First-principles data

Crystal, Case, Functional, Remark, Result
non-crystalline In–Ga–Zn oxide with [In]:[Ga]:[Zn] = 1:2:1, "Zn atom (bonded to 4 O at 1.92 to 2.21 Å), melt-quench model no. 8, without defects", r2SCAN meta-GGA, such values missed their lab check; a learned potential made the glass, ⁶⁷Zn quadrupole coupling constant (C_Q) 32.5 MHz; electric field gradient asymmetry parameter 0.24
amorphous ternary oxide containing gallium and zinc in a mole ratio of 1 to 5, "Zn atom (bonded to 4 O at 1.94 to 2.04 Å) (the lower in coupling of 2 such), melt-quench model no. 6, without defects", r2SCAN meta-GGA, such values missed their lab check; a learned potential made the glass, ⁶⁷Zn quadrupole coupling constant (C_Q) -14.0 MHz; electric field gradient asymmetry parameter 0.70
amorphous Ga-Zn oxide (Ga:Zn = 1:2), "Zn atom (bonded to 4 O; 3.66 Å from the defect) at an O vacancy (charge 0; the missing O was bonded to 1 Ga and 2 Zn; nearest metals Ga at 1.5 Å, Zn at 1.5 Å, Zn at 1.9 Å, Ga at 3.0 Å and Zn at 3.3 Å)", HSE06 on r²SCAN geometries, such values missed their lab check; a learned potential made the glass, ⁶⁷Zn quadrupole coupling constant (C_Q) 21.9 MHz
amorphous Ga-Zn oxide (Ga:Zn = 1:1), "Zn atom (bonded to 4 O; 2.92 Å from the defect) at an O vacancy holding two H (charge +2; as one H on metal and a hydroxyl; the missing O was bonded to 1 Ga and 2 Zn; nearest metals Ga at 1.7 Å, Zn at 2.1 Å, Zn at 2.1 Å, Zn at 2.9 Å and Zn at 3.8 Å)", r2SCAN meta-GGA, such values missed their lab check; a learned potential made the glass, ⁶⁷Zn quadrupole coupling constant (C_Q) 27.1 MHz; electric field gradient asymmetry parameter 0.43
InGaZnO4 in a low-density amorphous state at 4.75 g/cm³, "Zn atom (bonded to 4 O; 3.28 Å from the defect) at an O vacancy holding two H (charge 0; as two H on metals; the missing O was bonded to 2 In, 1 Ga and 1 Zn; nearest metals In at 2.0 Å, Ga at 2.3 Å, Zn at 2.6 Å, In at 2.6 Å and Zn at 3.5 Å)", r2SCAN meta-GGA, such values missed their lab check; a learned potential made the glass; includes a lasting rearrangement of the glass, ⁶⁷Zn quadrupole coupling constant (C_Q) -18.0 MHz; electric field gradient asymmetry parameter 0.79
non-crystalline In–Ga–Zn oxide with [In]:[Ga]:[Zn] = 2:1:2, "Zn atom (bonded to 5 O; 1.92 Å from the defect) at an O vacancy (charge +2; the missing O was bonded to 2 In, 1 Ga and 1 Zn; nearest metals Ga at 1.6 Å, Zn at 1.9 Å, In at 2.5 Å, In at 2.7 Å and In at 3.3 Å)", HSE06 on r²SCAN geometries, such values missed their lab check; a learned potential made the glass; includes a lasting rearrangement of the glass, ⁶⁷Zn quadrupole coupling constant (C_Q) -6.4 MHz
amorphous ternary oxide containing indium and zinc in a mole ratio of 1 to 5, "Zn atom (bonded to 4 O at 1.95 to 1.99 Å), melt-quench model no. 3, without defects", r2SCAN meta-GGA, such values missed their lab check; a learned potential made the glass, ⁶⁷Zn quadrupole coupling constant (C_Q) 19.3 MHz; electric field gradient asymmetry parameter 0.39
amorphous ternary oxide containing indium and zinc in a mole ratio of 1 to 2, "Zn atom (bonded to 4 O and 1 H; to 4 O without the defect; 1.81 Å from the defect) at interstitial H (charge -1; as H on metal; nearest metals Zn at 1.7 Å, Zn at 1.8 Å, In at 2.9 Å, Zn at 3.0 Å and Zn at 3.2 Å)", LAK on r²SCAN geometries, such values missed their lab check; a learned potential made the glass; usually not the lowest form at this charge, ⁶⁷Zn quadrupole coupling constant (C_Q) -16.1 MHz
amorphous ternary oxide containing indium and zinc in a mole ratio of 1 to 1, "Zn atom (bonded to 4 O; 2.94 Å from the defect) at interstitial H (charge -1; as H on metal; nearest metals In at 1.8 Å, In at 2.7 Å, Zn at 2.9 Å, In at 2.9 Å and Zn at 3.5 Å)", LAK on r²SCAN geometries, such values missed their lab check; a learned potential made the glass; the structure isn't a minimum in HSE06; usually not the lowest form at this charge, ⁶⁷Zn quadrupole coupling constant (C_Q) 24.4 MHz
non-crystalline In–Ga–Zn oxide with [In]:[Ga]:[Zn] = 1:3:6, "Zn atom (bonded to 4 O at 1.90 to 2.04 Å), melt-quench model no. 7, without defects", r2SCAN meta-GGA, such values missed their lab check; a learned potential made the glass, ⁶⁷Zn quadrupole coupling constant (C_Q) 19.7 MHz; electric field gradient asymmetry parameter 0.80
non-crystalline In–Ga–Zn oxide with [In]:[Ga]:[Zn] = 3:1:1, "Zn atom (bonded to 4 O; 2.25 Å from the defect) at an O vacancy with one H 3.4 Å away (charge -1; as H on metal; the missing O was bonded to 2 In, 1 Ga and 1 Zn; the metals nearest to the vacant site are In at 1.9 Å, In at 1.9 Å, In at 2.5 Å, Zn at 2.5 Å and Ga at 3.3 Å)", HSE06 on r²SCAN geometries, "such values missed their lab check; a learned potential made the glass; metals trap two of the electrons, and in HSE06 such forms are almost never as stable as charge +1", ⁶⁷Zn quadrupole coupling constant (C_Q) -18.9 MHz
amorphous ternary oxide containing indium and zinc in a mole ratio of 1 to 3, "Zn atom (bonded to 4 O; 2.08 Å from the defect) at an O vacancy (charge +2; the missing O was bonded to 1 In and 3 Zn; nearest metals Zn at 2.1 Å, Zn at 2.1 Å, In at 2.5 Å, Zn at 2.8 Å and In at 3.3 Å)", HSE06 on r²SCAN geometries, such values missed their lab check; a learned potential made the glass, ⁶⁷Zn quadrupole coupling constant (C_Q) -21.8 MHz